Computed values

Mn6AlSi (space group Pm-3), lattice fixed to that of Mo6AlSi by DFT-r2SCAN => magnetic moment 2.84 μ_B/atom
RbCuMnS2 (space group I-4m2), +0.5% biaxial strain in the (100) plane by SevenNet-l3i5 (machine-learned potential) => E_strain 0.198 meV per atom, ⟨σ_∥⟩ (tension positive) 0.287 GPa
CuGeO2 (space group P4/nmm), P = 5 GPa by DFT (LDA) => D(E) averaged from about 0.2 eV below to about 0.2 eV above E_F 0.382 states/eV per atom
Zn2ClBr3, 2D form by DFT-PBE => electron affinity 3.55 eV
SnSiO4 (space group P-6m2) by r2SCAN+D3(BJ) (remark: doubtful) => reciprocal of the direction-averaged inverse hole effective mass 5.255 mₑ
Pb2Ti2N3F3 (space group Pmmm) by SevenNet-l3i5 (machine-learned potential) => E_form -1.45 eV per atom
B1 scandium nitride by DFT-r2SCAN => Poisson's ratio (Hill) 0.187, longitudinal wave velocity of the polycrystalline aggregate 10.12 km/s, polycrystalline transverse sound velocity 6.281 km/s, θ_D from elastic constants 914.3 K; vs experiment: Debye temperature 721 K
NaLiAl2O4 (space group Pc), under biaxial strain of -2% in the (100) plane by WC => reciprocal of the direction-averaged inverse hole effective mass 3.008 mₑ